DFT results

rev-vdW-DF2 predicts that a neutral Mg vacancy (next to 7 Cu, 1 Ir and 6 Mg) in Mg3IrCu2 (P-3m1) (48-atom cell) has a density of states within about 0.4 eV of the Fermi level of 0.325 states/eV per atom.
PBEsol predicts that theta-TaN (P-6m2) has a density of states within about 0.4 eV of the Fermi level of 0.059 states/eV per atom.
r2SCAN predicts that a neutral vacant chromium site (Va$_{Cr}$) (site 1 of 2) in C3 Cr2 Ta4 (P3m1) (36-atom cell) has a density of states within about 0.4 eV of the Fermi level of 0.432 states/eV per atom.
HSE06 gives Cu6 O8 Sc1 (Fm$\bar{3}$m) a density of states within about 0.4 eV of the Fermi level of 0.317 states/eV per atom.
PBEsol gives a neutral vacant zirconium site (Va$_{Zr}$) (site 3 of 3) in C1 O3 Zr8 (C2/m) (36-atom cell) a density of states within about 0.4 eV of the Fermi level of 0.700 states/eV per atom.
rSCAN gives a neutral O interstitial in Ba3Zr2O6 (I4/mmm) (33-atom cell) (remark: doubtful: the average over energy may be far from the value at the Fermi level itself, and can even change the other way) a density of states within about 0.4 eV of the Fermi level of 0.148 states/eV per atom.
PBEsol predicts that MnNi7 (Fm-3m) has a density of states within about 0.4 eV of the Fermi level of 1.257 states/eV per atom, a spin polarisation near the Fermi level of -39.68 % and a largest spin moment on one atom of 3.155 μB.
r2SCAN+SOC gives neutral antisite zinc on the gold sublattice (Zn$_{Au}$) (14-fold site) in Au6 Ca1 Zn6 (P6/mmm) (39-atom cell) a density of states within about 0.4 eV of the Fermi level of 0.309 states/eV per atom.
r2SCAN predicts that a neutral vacant nickel site (Va$_{Ni}$) (site 2 of 3) in Ni2 Rh1 Ta1 (Amm2) (32-atom cell) has a density of states within about 0.4 eV of the Fermi level of 0.459 states/eV per atom.
HSE06 gives fluorine replacing oxygen (F$_{O}$) in cubic spinel CuRh$_2$O$_4$ (1 in 16) a density of states within about 0.4 eV of the Fermi level of 0.041 states/eV per atom, a spin polarisation near the Fermi level of -78.07 %, a net spin moment of the cell of 3 μB and a largest spin moment on one atom of 0.708 μB.
LDA predicts that Ir2 Nb1 Rh1 (P4/mmm) has a density of states within about 0.4 eV of the Fermi level of 0.489 states/eV per atom.
LDA predicts that Mg1 S2 Sc1 (R$\bar{3}$m) has a density of states within about 0.4 eV of the Fermi level of 0.468 states/eV per atom.
MGGAC gives I substituting for Te (next to 1 Mo and 2 Ta) in TaMo3Se6Te2 (P1) (1 in 4) a density of states within about 0.4 eV of the Fermi level of 0.205 states/eV per atom.
rSCAN gives V substituting for Mo in Ta2WMo (Fm-3m) (1 in 8) a density of states within about 0.4 eV of the Fermi level of 0.791 states/eV per atom.
LDA gives As substituting for Au in Au (Fm-3m) (1 in 27) a density of states within about 0.4 eV of the Fermi level of 0.238 states/eV per atom.
PBEsol gives Al1 In1 La4 O1 (I4mm) a density of states within about 0.4 eV of the Fermi level of 0.972 states/eV per atom, a shear modulus (Hill average) of 15.71 GPa, a Young's modulus (Hill average) of 43.09 GPa, a highest zone-centre vibration of the computed cell of 352.6 cm⁻¹, an energy of mixing from La4Al2O and La4In2O in the I4/mmm structure of 0.950 meV/atom and a Poisson's ratio (Hill average) of 0.372.
MN15-L gives Nb5 Te1 (Cmmm) a density of states within about 0.4 eV of the Fermi level of 0.745 states/eV per atom.
PBEsol predicts that Ag1 Au3 Cu2 Sn2 (Pm) has a density of states within about 0.4 eV of the Fermi level of 0.327 states/eV per atom.
vdW-DF3-opt2 predicts that La2 P1 Te1 (R$\bar{3}$m) has a density of states within about 0.4 eV of the Fermi level of 0.409 states/eV per atom.
optB88-vdW gives Al substituting for Zn (site 1 of 2) in Ca2Zn3 (Immm) (16.7% Al) a density of states within about 0.4 eV of the Fermi level of 0.540 states/eV per atom.
r2SCAN predicts that the neutral antimony self-interstitial (Sb$_{i}$) in Sb3 Sn4 Te1 (Cmmm) (32-atom cell) has a density of states within about 0.4 eV of the Fermi level of 0.414 states/eV per atom.
r2SCAN gives Ge substituting for Al (site 1 of 2) in IrAl3 (Pnma) (1 in 24) a density of states within about 0.4 eV of the Fermi level of 0.228 states/eV per atom.
LDA gives neutral antisite copper on the indium sublattice (Cu$_{In}$) in Cu2 In1 O4 (I4$_1$/a) (28-atom cell) a density of states within about 0.4 eV of the Fermi level of 0.454 states/eV per atom, a spin polarisation near the Fermi level of -0.75 %, a net spin moment of the cell of 0.161 μB and a largest spin moment on one atom of 0.102 μB.
MS-B86bl gives C1 N1 Zr2 (P3m1) a density of states within about 0.4 eV of the Fermi level of 0.246 states/eV per atom.
PBEsol+SOC gives Cu2 Ge2 U1 (I4/mmm) a density of states within about 0.4 eV of the Fermi level of 1.247 states/eV per atom, a largest spin moment on one atom of 1.913 μB and a largest orbital moment on one atom, in size of 2.501 μB. When it is measured, the ordered moment is 1.6 μB (ThCr2Si2 type, for U).
SG4 predicts that Al1 Ga3 La3 (Imm2) has a density of states within about 0.4 eV of the Fermi level of 0.923 states/eV per atom and an energy of mixing from La3Ga4 and La3Al4 in the Immm structure of -11.42 meV/atom.
r2SCAN gives palladium replacing ruthenium (Pd$_{Ru}$) (site 3 of 3) in Mg1 Ru5 Y6 (C2/m) (1 in 10) a density of states within about 0.4 eV of the Fermi level of 0.524 states/eV per atom.
PBEsol gives Zr substituting for Ga in Cr2GaC MAX phase (P63/mmc) (25% Zr) a density of states within about 0.4 eV of the Fermi level of 0.906 states/eV per atom.
r2SCAN gives CaAu4Al8 (I4/mmm) a density of states within about 0.4 eV of the Fermi level of 0.274 states/eV per atom.
LDA gives neutral antisite scandium on the ruthenium sublattice (Sc$_{Ru}$) (site 2 of 3) in Fe1 Ru5 Sc6 (Immm) (24-atom cell) a density of states within about 0.4 eV of the Fermi level of 0.879 states/eV per atom, a spin polarisation near the Fermi level of -16.32 %, a net spin moment of the cell of 0.881 μB and a largest spin moment on one atom of 0.543 μB.
WC predicts that gold replacing platinum (Au$_{Pt}$) (site 4 of 5) in Pd3 Pt12 Ru1 (P4/mmm) (1 in 24) has a density of states within about 0.4 eV of the Fermi level of 1.499 states/eV per atom.
PBEsol predicts that yttrium replacing hafnium (Y$_{Hf}$) in C3 Hf2 V2 (C2/m) (1 in 10) has a density of states within about 0.4 eV of the Fermi level of 0.399 states/eV per atom.